Computed values

At the LAK level, HfO6Sr2Zr (space group P4/mbm) (remark: doubtful: it includes the strain energy of another functional's geometry) shows a relative energy E_rel (reference: I4/m ordering) of 0.242 meV atom⁻¹.